Computed values

According to rev-vdW-DF2//r²SCAN+rVV10, the removal of one surface atom as MoF4(g) on initially bare Mo(100), after adsorbing 15.2 F per nm² (0.79 nm² cell) (remark: not checked against measurements; an upper bound; r2SCAN+rVV10's magnetism here may be an artefact) has a removal energy (at the easiest site found, with any ligands taken from the surface) of 4.46 eV.
At the RPBE//r²SCAN+rVV10 level, the removal of one surface atom as SiH(g) on originally adsorbate-free Si(111) in the (2×2) adatom/rest-atom reconstruction, with 2.6 H nm⁻² added by adsorption (lateral cell area of 1.53 nm²) (remark: not checked against measurements; a rebuilt layer, which a real surface needn't reach; an upper bound) shows a removal energy (at the easiest site found, with any ligands taken from the surface) of 4.75 eV.